DFT results

When Co3BO6 (space group P2_1, #4) (treated as non-magnetic) is calculated with r2SCAN+U, the bulk modulus K is 248 GPa.
When Li5Mn6N6 (space group Pmm2, #25) is calculated with r2SCAN, the theoretical density is 4.11 g/cm3, the decomposition energy ΔEd (compound minus competing phases) is 87 meV atom⁻¹, the cohesive energy (E_coh) is 3.82 eV atom⁻¹ and the DOS at EF is 0.22 per eV per atom.
We ran HSE06 on BeSiP2 (space group P-4m2, #115) and found that its calculated energy band gap is 1.68 eV.
When Li2CdAl2Te5 (space group P3m1, #156) is calculated with HSEsol, the calculated energy band gap is 1.12 eV.
We ran r2SCAN+rVV10 on LiFeScS3 (space group C2/m) and found that its volume per atom is 16.7 Å^3/atom.
We ran r2SCAN+U+rVV10 on Cs2MnCl4F2 (space group I4/mmm, #139) and found that its maximum spin polarization of the current over all directions is 0.0 %, its maximal altermagnetic spin-splitting energy is 0.00 eV and its mean altermagnetic band splitting is 0.000 eV.
We ran r2SCANh on KCuHf(CN2)3 (space group P63) and found that its magnetic moment per atom is 0.00 μB/atom.
When La2MgRhO6 (space group P21/c) is calculated with r2SCAN, the heat of formation is -2.79 eV atom⁻¹.
We ran HSE06 on LaAgTi2O6 (space group P4/mmm, #123) and found that its heat of formation is -2.87 eV atom⁻¹.
When SrLuO2F (space group P-3m1) is calculated with DD-r2SCANH with spin-orbit coupling, the calculated energy band gap is 7.34 eV.
When LuOCl (space group C2/m) is calculated with DD-r2SCANH with spin-orbit coupling, the lowest direct band-to-band transition energy minus band gap in DD-r2SCANH is 0.03 eV.
We ran r2SCAN+rVV10 on TiNiSi-type MnNiGe and found that its magnetic moment per atom is 1.09 μB/atom.
When Bi2MnFeO6 (space group Cm, #8) is calculated with r2SCAN+U+rVV10, the magnetic moment per atom is 0.10 μB/atom.
We ran r2SCANh on Li3BiO4 (space group P4_2/mnm, #136) and found that its calculated energy band gap is 2.67 eV.
When As2SO4F4 (space group P-4, #81) is calculated with r2SCAN+rVV10, the theoretical density is 3.14 g/cm3, the decomposition energy ΔEd (compound minus competing phases) is 30 meV atom⁻¹ and the cohesive energy (E_coh) is 3.94 eV atom⁻¹.
We ran r2SCAN on Ti5Al8 (space group C2/m, #12) and found that its volume per atom is 16.1 Å^3/atom.
When Li2FeSiO4 (space group I-42m) is calculated with r2SCAN+U, the theoretical density is 3.27 g/cm3 and the decomposition energy ΔEd (compound minus competing phases) is 16 meV atom⁻¹.
We ran r2SCAN on CaPd2Ge2 (space group I4/mmm, #139) and found that its heat of formation is -0.73 eV atom⁻¹.
We ran G0W0 with the Bethe-Salpeter equation (from r2SCAN) on Cs5NaSe3 (space group Amm2, #38) and found that its calculated optical bandgap at the G0W0/BSE level is 3.37 eV, its lowest direct excitonic transition energy from G₀W₀ and the Bethe–Salpeter equation is 3.37 eV and its calculated Eb of the optical-gap exciton is 0.31 eV.
We ran HSE06 on Na2LaAcO4 (space group P21/m) and found that its calculated energy band gap is 4.29 eV.
When RbLi6Se3 (space group P-3m1) is calculated with r2SCAN, the heat of formation is -1.24 eV atom⁻¹.
We ran r2SCAN+rVV10 on BaSrTe4 (space group I422) and found that its magnetic moment per atom is 0.00 μB/atom.
We ran r2SCAN+U on CsVMoBr6 (space group P3m1) and found that its largest site-resolved magnetic moment is 2.54 Bohr magnetons and its saturation magnetic polarisation Js is 0.00 T.
When SrLa4Bi4Te (space group I4/mmm, #139) is calculated with r2SCAN, the magnetic moment per atom is 0.00 μB/atom.